First-principles data

LDA gives BrCl2Rb (R-3m) (+1% biaxial strain parallel to (0001)) a volume of 27.7 Å3/atom. r2SCAN gives Cu2HgO4Si (Pmn2_1) (ε = -2.25% along [010], all other strain components zero) an avg. NN distance r_NN of 1.800 angstrom, a smallest first-neighbour distance of copper of 1.962 angstrom and a maximum distance from Cu to its first-shell neighbors of 2.176 angstrom. r2SCAN gives Cu3Ge (tricopper germanide) (Pm-3m) (strained +2.25% in shear between [001] and [110]) a D(E) averaged from about 0.2 eV below to about 0.2 eV above E_F of 0.296 states/eV per atom, a mean Fermi velocity ⟨v_F⟩ of 10.32 10⁵ m/s, an elastic strain energy of 1.376 meV atom⁻¹ and a shear component of the stress tensor of 1.563 GPa. r2SCAN gives Li4WO5 (I4) a volume of 8.8 Å3/atom. v2-sregTM predicts that Ag5Al4 (P-1) (ε = +1.5% along [001], all other strain components zero) has a D(E) averaged from about 0.2 eV below to about 0.2 eV above E_F of 0.224 states/eV per atom. LDA predicts that a two-dimensional (2D) nanosheet of Cl2NbSe2 (-2% in-plane uniaxial strain perpendicular to the shortest lattice vector) has an ionization energy of 5.50 eV. r2SCAN predicts that Bi2O2Se (bismuth oxyselenide) (I4/mmm) (uniaxially strained by +1.5% along [100]) has a calculated bandgap energy of 0.67 eV. r2SCAN+D3(BJ) gives C10H10Br4N2Pt (C2/m) (strained +1.5% in shear between [001] and [010]) an elastic strain energy of 0.009 meV atom⁻¹ and a shear component of the stress tensor of 0.029 GPa. WC predicts that Ba2Sr2SnS5 (P1) (P1 order with 56% unlike pairs) (remark: doubtful: it includes the strain energy of another functional's geometry) has a relative energy E_rel (reference: Cm ordering) of -9.440 meV atom⁻¹. SCAN gives TaMo2 (Fd-3m) (remark: doubtful: it includes the strain energy of another functional's geometry) an E_form of 0.09 eV atom⁻¹. SevenNet-0 (machine-learned potential) gives AuIn5S4Se4 (P-42m) (remark: without LO-TO splitting) a maximum zone-center phonon frequency (no LO-TO splitting) of 266 cm-1. PET-MAD-S 1.6+D3(BJ) (machine-learned potential) gives C38H22 (P21/c) (at 2 GPa) (remark: without LO-TO splitting) a maximum zone-center phonon frequency (no LO-TO splitting) of 3219 cm-1. HSE06 gives BiNa2O4Sb (C2) a calculated minimum vertical band gap of 2.027 eV and a hole effective mass (harmonic mean over directions) of 1.129 m_0. HSE06 predicts that Pt3ReSi4Y2 (P-4m2) (+1.5% biaxial strain parallel to (001)) has a calculated bandgap energy of 0.00 eV. MS-PBEl predicts that Bi2CsO5Rb (P1) (remark: doubtful) has a hole effective mass (harmonic mean over directions) of 1.166 m_0. PBEsol gives LiMgPdSn-type CoCrFeGe (+0.8% biaxial strain parallel to (001)) a D(E) averaged from about 0.2 eV below to about 0.2 eV above E_F of 0.744 states/eV per atom, a mean Fermi velocity ⟨v_F⟩ of 1.370 10⁵ m/s, a spin polarization P close to the Fermi level of 98.22 %, a highest spin moment of any atom of 1.695 μB, a magneto-crystalline anisotropy energy per atom (positive values indicate an easy axis) of -0.012 meV atom⁻¹ and a uniaxial magnetocrystalline anisotropy constant K_u (positive for easy axis) of -0.175 MJ/m³. HSE06 predicts that Cd2Ni3Pt3 (Pmmm) has an E_form of -0.29 eV atom⁻¹. PET-MAD-S 1.6 (machine-learned potential) gives TaNb2VN4 (Pmm2) (at 3 GPa) (remark: without LO-TO splitting) a maximum zone-center phonon frequency (no LO-TO splitting) of 753 cm-1. PBEsol predicts that Co5PdPt2 (R3m) (ferromagnetically ordered) has a lattice parameter along the a axis of 2.624 angstrom, a c of 49.91 angstrom, a calculated density of 13.25 g/cc and an avg. NN distance r_NN of 2.504 angstrom. PBEsol predicts that Be2CuGaTe4 (I-42m) has a lowest zone-center optical phonon frequency (negative if imaginary) of 73.25 cm-1, a mean high-frequency relative permittivity of 9.911 and a direction-averaged n(0) of 3.148. r2SCAN predicts that BaCa3Se4 (P4/mmm) has a volume of 29.3 Å3/atom. HSE06 predicts that Hf2OZr (Cc) has a volume of 17.5 Å3/atom. GLLB-SC predicts that beta-iron disilicide (-1% biaxial strain parallel to (010)) has a calculated bandgap energy of 1.25 eV. When unstrained FeSi2 (Cmce) is measured, the band gap is 0.87 eV (direct, optical absorption). SevenNet-l3i5 (machine-learned potential) gives Ir2PbS6 (P-31m) (remark: without LO-TO splitting) a maximum zone-center phonon frequency (no LO-TO splitting) of 410 cm-1.